Computed values

With r2SCAN+rVV10, we obtain for a single W adatom on one layer of pseudomorphic Mo on W(110) (remark: the added element's arrangement is assumed) a nearest Mo neighbor distance at the minimum-energy binding site of 2.40 Å, an adsorption height at the most stable site, measured from the clean surface's topmost atom of 1.80 Å, a Bader charge at the preferred adsorption site of -0.22 e and a magnitude of the Hirshfeld atomic spin population N↑ − N↓ of the adatom at the minimum-energy site of 0.00 Bohr magnetons.
Calculations on a single Ni adatom at a densely packed step edge of Mo(110) with r2SCAN+rVV10 (remark: the slab's magnetism may be an artefact) yield a first-neighbour Mo distance at the step foot of 2.35 Å, a Bader partial charge at the base of the step of -0.47 e and a Hirshfeld local magnetic moment magnitude at the bottom of the step of 0.01 Bohr magnetons.
With r2SCAN+rVV10, we obtain for Mo/Mo(1 ML)/Ta(110) with the overlayer pseudomorphic, single adatom (remark: the added element's arrangement is assumed) a nearest Mo neighbor distance at the minimum-energy binding site of 2.32 Å, an adsorption height at the most stable site, measured from the clean surface's topmost atom of 1.69 Å, a Bader charge at the preferred adsorption site of -0.16 e and a magnitude of the Hirshfeld atomic spin population N↑ − N↓ of the adatom at the minimum-energy site of 0.00 Bohr magnetons.
With rev-vdW-DF2, we obtain for a single Cl adatom on bare β-Mo2N(001) a nearest Mo neighbor distance at the minimum-energy binding site of 2.56 Å, an adsorption height at the most stable site, measured from the clean surface's topmost atom of 1.68 Å, a Bader charge at the preferred adsorption site of -0.61 e and a magnitude of the Hirshfeld atomic spin population N↑ − N↓ of the adatom at the minimum-energy site of 0.00 Bohr magnetons.
Calculations on a single Mo adatom on monolayer MoS2 under 3% of biaxial tension with r2SCAN+rVV10 yield a nearest Mo neighbor distance at the minimum-energy binding site of 2.17 Å, an adsorption height at the most stable site, measured from the clean surface's topmost atom of -0.42 Å, a Bader charge at the preferred adsorption site of 1.03 e and a magnitude of the Hirshfeld atomic spin population N↑ − N↓ of the adatom at the minimum-energy site of 0.00 Bohr magnetons.